At the PBE+D3(BJ) level, N substituting for S (next to 2 Mo and 1 Ti) in TiMo2ReS8 (Pmm2) (1 in 16) shows a substitution energy of 1.8 eV.
According to r²SCAN+SOC, the (100) surface of alpha-ThSi2-type LaSi2 (I41/amd) (8.5 Å film) has a work function of 3.4 eV.
According to DFT-PBE, the Va_In⁰ defect (site 2 of 4) in As5GaIn4 (Cm, #8) (30-atom cell) (remark: doubtful: the moment doesn't fit the electron count, so bands are partly filled on this k-mesh) has a net spin moment of the cell of 0.686 μB and a largest spin moment on one atom of 0.115 μB.
At the PET-OMat-S (machine-learned potential) level, Fe(111) surface (Fm-3m, #225) (7.9 Å film) shows a surface energy of 2.5 J/m2. Measurements on Fe (bcc, Im-3m) find a mean surface energy of 2.1 J/m².
According to MACE-MPA-0+D3(BJ) (machine-learned potential), an isolated sheet of AgI-IV (2 layers) has a cleavage energy of 0.3 J/m2.
According to DFT-PBEsol, AuSn2 (I4/mmm) has a density of states within about 0.2 eV of the Fermi level of 0.345 states/eV per atom.
According to DFT-PBE, FePdSi2Zr(100) surface (I-4m2, #119) (3.9 Å film) (remark: doubtful) has a density of states within about 0.2 eV of the Fermi level of 0.754 states/eV per atom.
According to rev-vdW-DF2, an isolated sheet of Mo3ReS5Te3 (Cm, #8) (1 layer) has a calculated band gap of 0.0 eV.